Computed values

[rev-vdW-DF2] Cu in place of one Ir atom 0.7 Å below the stepped Ir(211) surface: height of Cu relative to the top atomic plane of the clean surface = -0.60 Å, distance of Cu from the ideal lattice position = 0.16 Å, nearest-neighbor Cu–Ir distance = 2.64 Å, net Bader charge of Cu = 0.30 e, largest atomic displacement in the host lattice = 0.08 Å
[rev-vdW-DF2] Al/Co-terminated CoAl(110) with one Co atom 0.2 Å below the surface replaced by Cu: height of Cu relative to the top atomic plane of the clean surface = -0.05 Å, distance of Cu from the ideal lattice position = 0.16 Å, nearest-neighbor Cu–Al distance = 2.51 Å, nearest-neighbor Cu–Co distance = 2.82 Å, net Bader charge of Cu = -1.05 e, largest atomic displacement in the host lattice = 0.08 Å
[rev-vdW-DF2] single Cu-for-Co substitution in the surface plane of CoSi2(110) with mixed Co/Si termination: height of Cu relative to the top atomic plane of the clean surface = 0.20 Å, distance of Cu from the ideal lattice position = 0.20 Å, nearest-neighbor Cu–Si distance = 2.45 Å, net Bader charge of Cu = -0.32 e, largest atomic displacement in the host lattice = 0.17 Å
[rev-vdW-DF2] Al/Rh-terminated RhAl(110) with one Rh atom 2.3 Å below the surface replaced by Cu: height of Cu relative to the top atomic plane of the clean surface = -2.19 Å, distance of Cu from the ideal lattice position = 0.06 Å, nearest-neighbor Cu–Al distance = 2.61 Å, nearest-neighbor Cu–Rh distance = 2.86 Å, net Bader charge of Cu = -0.58 e, largest atomic displacement in the host lattice = 0.12 Å
[rev-vdW-DF2] single Cu_Si defect 1.9 Å beneath the Si-terminated TaSi2(10-12) surface: height of Cu relative to the top atomic plane of the clean surface = -2.03 Å, distance of Cu from the ideal lattice position = 0.16 Å, nearest-neighbor Cu–Si distance = 2.43 Å, nearest-neighbor Cu–Ta distance = 2.63 Å, net Bader charge of Cu = -0.41 e, largest atomic displacement in the host lattice = 0.26 Å
[rev-vdW-DF2] Cu-substituted θ-CuAl2(001) (Al-terminated, one Al → Cu, site depth 2.3 Å): height of Cu relative to the top atomic plane of the clean surface = -2.44 Å, distance of Cu from the ideal lattice position = 0.20 Å, nearest-neighbor Cu–Al distance = 2.53 Å, distance from the Cu atom to its nearest Cu neighbor = 2.58 Å, net Bader charge of Cu = -0.52 e, largest atomic displacement in the host lattice = 0.29 Å
[rev-vdW-DF2] single Cu-for-Si substitution in the terminating Ni/Si plane of NiSi(010), b < a < c setting: height of Cu relative to the top atomic plane of the clean surface = 0.10 Å, distance of Cu from the ideal lattice position = 0.20 Å, nearest-neighbor Cu–Ni distance = 2.44 Å, nearest-neighbor Cu–Si distance = 2.53 Å, net Bader charge of Cu = 0.04 e, largest atomic displacement in the host lattice = 0.18 Å
[rev-vdW-DF2] (100) face of molybdenum with one copper atom incorporated substitutionally in its first atomic layer (remark: run without spin, though it may be magnetic): height of Cu relative to the top atomic plane of the clean surface = -0.04 Å, distance of Cu from the ideal lattice position = 0.22 Å, nearest-neighbor Cu–Mo distance = 2.65 Å, net Bader charge of Cu = -0.34 e, largest atomic displacement in the host lattice = 0.25 Å
[rev-vdW-DF2] one Cu atom filling a single Zr vacancy 4.6 Å beneath the Si-terminated (021) facet of ZrSi2, axes c < a < b, Cu relaxes off the site: height of Cu relative to the top atomic plane of the clean surface = -3.71 Å, distance of Cu from the ideal lattice position = 0.98 Å, nearest-neighbor Cu–Si distance = 2.36 Å, net Bader charge of Cu = -0.16 e, largest atomic displacement in the host lattice = 0.46 Å
[rev-vdW-DF2] Cu substituting for one Sc atom in the outermost atomic layer of Sc-terminated ScSi(010), axes c < a < b: height of Cu relative to the top atomic plane of the clean surface = -0.54 Å, distance of Cu from the ideal lattice position = 0.54 Å, nearest-neighbor Cu–Si distance = 2.51 Å, nearest-neighbor Cu–Sc distance = 2.79 Å, net Bader charge of Cu = -0.11 e, largest atomic displacement in the host lattice = 0.04 Å
[rev-vdW-DF2] Cu_Si defect in the first atomic layer of Si-terminated t-WSi2(112): height of Cu relative to the top atomic plane of the clean surface = 0.06 Å, distance of Cu from the ideal lattice position = 0.11 Å, nearest-neighbor Cu–Si distance = 2.52 Å, nearest-neighbor Cu–W distance = 2.66 Å, net Bader charge of Cu = -0.03 e, largest atomic displacement in the host lattice = 0.14 Å
[rev-vdW-DF2] substitutional Cu at the Al site 5.5 Å below the Al-terminated γ-TiAl(110) surface, hkl relative to the axes of the 4-atom unit cell: height of Cu relative to the top atomic plane of the clean surface = -5.56 Å, distance of Cu from the ideal lattice position = 0.02 Å, nearest-neighbor Cu–Al distance = 2.74 Å, nearest-neighbor Cu–Ti distance = 2.82 Å, net Bader charge of Cu = -1.16 e, largest atomic displacement in the host lattice = 0.08 Å
[rev-vdW-DF2] stepped Ru(10-15) with one Ru atom at a depth of 0.8 Å replaced by Cu: height of Cu relative to the top atomic plane of the clean surface = -0.64 Å, distance of Cu from the ideal lattice position = 0.16 Å, nearest-neighbor Cu–Ru distance = 2.65 Å, net Bader charge of Cu = 0.04 e, largest atomic displacement in the host lattice = 0.04 Å